{"compound": "Cl_O defect in amorphous InGaZnO4 with a low mass density of 5.53 g cm⁻³", "method": "HSE06 (relaxed in HSE06)", "remark": "a learned potential made the glass; not checked against measurements; the sites that gave a value needn't be typical", "SD over sites of the energy of incorporation from ½Cl2 into an existing oxygen vacancy (charge 0 before, +1 after, Fermi level at the conduction band edge) [eV]": 0.46, "SD over sites of the energy of incorporation from ½Cl2 into an existing oxygen vacancy (charge +2 before, +1 after, Fermi level at the conduction band edge) [eV]": 0.66}